First-principles data

Formula  Space group  Method  Remark  Result
cubic La3Pd20Ge6  Fm-3m, no. 225  r2SCAN meta-GGA  -  average atomic basin volume of lanthanum from Bader analysis 19.6 Å^3; average atomic basin volume of palladium from Bader analysis 17.9 Å^3; average atomic basin volume of germanium from Bader analysis 12.5 Å^3
trigonal CaLa2Mn3O9  P-3c1, no. 165  r2SCAN+U  -  ΔEf -2.9 eV/atom
La4MnSe7  Cm  r2SCAN+rVV10  -  compression modulus 57 GPa
hexagonal Zr6CoSb2  P-62m, no. 189  r2SCAN meta-GGA  -  avg. Im ε_inter for λ from 800 to 2500 nm 34
monoclinic CuFeI2Cl2  C2, no. 5  HSE06 hybrid DFT  -  computed direct gap Eg^dir 1.89 eV; computed electronic band gap Eg with SOC included 1.71 eV
orthorhombic Ba3CaCuSi6O17  Ama2, no. 40  r2SCAN+U  -  valence band edge splitting ΔEv between spin channels 0.49 eV; width of the fully spin-polarized energy window above the CBM 1.90 eV
hexagonal ordered VTe0.5Se1.5  P-6m2, no. 187  HSE06 hybrid DFT  -  computed band gap 0.0 eV
rhombohedral Rb4ZnBi2  R-3m, no. 166  r2SCAN+rVV10  -  EFG tensor eigenvalue Vzz for Zn -13.5 ×10²¹ V/m²; asymmetry parameter of the electric field gradient at Zn 0.00; Zn quadrupolar coupling magnitude 39.7 MHz; highest NQR transition frequency for Zn 11.9 MHz; EFG tensor eigenvalue Vzz for Bi 28.1 ×10²¹ V/m²; asymmetry parameter of the electric field gradient at Bi 0.00
orthorhombic Y3MgC3  Pmma, no. 51  r2SCAN+rVV10  -  ħω_p 2.51 eV; rms band velocity at the Fermi level 3.97 ×10⁵ m/s; bulk resistivity × electron mean free path 32.8 ×10⁻¹⁶ Ω m²; minimum plasma frequency 1.85 eV; ħω_p (max) 3.20 eV; figure of merit ρλ along the optimal transport axis 20.6 ×10⁻¹⁶ Ω m²
tetragonal CaHfZn  P4/nmm, no. 129  r2SCAN meta-GGA  -  average atomic basin volume of calcium from Bader analysis 19.0 Å^3; average atomic basin volume of hafnium from Bader analysis 19.2 Å^3; average atomic basin volume of zinc from Bader analysis 33.7 Å^3
triclinic Ca5Cu2Rh2O12  P1, no. 1  r2SCAN meta-GGA  -  total magnetic moment per atom 0.0 μ_B/atom
triclinic Ba3(PSe4)(PO4)  P-1, no. 2  r2SCAN shifted to the HSE06 gap  -  refractive index in the long-wavelength limit 2.13; high-frequency relative permittivity 4.55; n at 589 nm 2.24; long-wavelength birefringence 0.078; optical birefringence at 589 nm 0.131; energy at which direct absorption first reaches 1 per micrometre 2.65 eV
rhombohedral Na3Np3GeS8  R-3m, no. 166  HSE06 hybrid DFT  -  computed direct gap Eg^dir 0.95 eV
hexagonal Tb3WO6(BO3)  P63, no. 173  r2SCAN meta-GGA  -  compression modulus 141 GPa
tetragonal YSc4Ga5  P4/mmm, no. 123  r2SCAN meta-GGA  -  energy width ΔE of the hyperbolic window 0.00 eV; avg. Im ε_inter for λ from 800 to 2500 nm 29
orthorhombic AcI2Cl  Cmcm, no. 63  r2SCAN+rVV10  -  ΔEf -2.2 eV/atom
YIrF6  R-3  r2SCAN shifted to the HSE06 gap+SOC  -  refractive index at 589 nm (E ⊥ c) 1.57; RI at 589 nm (along c) 1.59
orthorhombic Ti5Ge  Cmmm, no. 65  r2SCAN meta-GGA  -  stiffness coefficient c44 68.3 GPa; stiffness coefficient c55 101 GPa; stiffness coefficient c66 67.9 GPa
AgMgSnSe4  Imma  r2SCAN+rVV10  metallic, and in good metals electrons carry most of the heat  Pugh ratio (K/G) 2.94; speed of sound (longitudinal) 3.45 km s⁻¹; shear-wave speed cs 1.67 km s⁻¹; average speed of sound 1.87 km s⁻¹; Debye temperature (ΘD) 194 K; minimal lattice thermal conductivity (k_min) 0.46 W/m·K
triclinic TlInAs2O7  P-1, no. 2  r2SCAN meta-GGA  -  effective mass of holes at 15° to the bc-plane normal 5.7 mₑ; hole effective mass at 15° from [01−1] 11 mₑ; hole effective mass at 15° from [011] 26 mₑ
orthorhombic Nb14IrGa  Cmmm, no. 65  r2SCAN meta-GGA  -  σ_abs/V for a small spherical nanoparticle in water at λ = 400–700 nm 12 μm²/μm³; σ_abs/V for a small spherical nanoparticle in water at λ = 700–1350 nm 3.3 μm²/μm³
orthorhombic MgRhGa2  Cmcm, no. 63  r2SCAN meta-GGA  -  σ_abs/V for a small spherical nanoparticle in water at λ = 400–700 nm 14 μm²/μm³; σ_abs/V for a small spherical nanoparticle in water at λ = 700–1350 nm 5.9 μm²/μm³
tetragonal V2CrMn3  P4/mmm, no. 123  r2SCAN meta-GGA  -  volume dependence of the magnetic moment, ∂ln m/∂ln V 1.17; bulk modulus B 93.4 GPa
monoclinic HgPdBr6  C2/m, no. 12  r2SCAN+rVV10  -  intralayer electron effective mass 1.2 mₑ; DOS effective mass md* of the conduction band 2.8 mₑ; NC (300 K) 1.2e+20 per cm³; energy distance from the lowest conduction band to the next 0.01 eV; effective mass (holes) 1.7 mₑ; in-plane mh* 1.2 mₑ